{"formula": "Mo(110) with half a monolayer of O adsorbed at three-fold hollows in a (2×1) pattern", "case": "Al atom (bonded to 3 Cl, and to O of the surface) of intact adsorbed AlCl3, coverage 0.89 per nm²", "xc": "r2SCAN+rVV10", "remark": "at best metastable, as a reacted form is lower", "minimum bond distance r_min(Al–Cl) [Å]": 2.07, "largest bonded Al–Cl distance [Å]": 2.20, "r(Al_ads–O_surf) [Å]": 1.78, "vertical position with respect to the top non-H surface atom prior to adsorption [Å]": 1.7}
{"formula": "amorphous SiO2 with 4.1 OH per nm²", "case": "Al atom (bonded to 3 Cl, and to O of the surface) of intact adsorbed AlCl3, coverage 0.69 per nm²", "xc": "r2SCAN+rVV10", "remark": "one small patch, and a learned potential made the glass; the surface is metastable, as it has a lower form", "minimum bond distance r_min(Al–Cl) [Å]": 2.09, "largest bonded Al–Cl distance [Å]": 2.15, "r(Al_ads–O_surf) [Å]": 1.85, "vertical position with respect to the top non-H surface atom prior to adsorption [Å]": 1.6}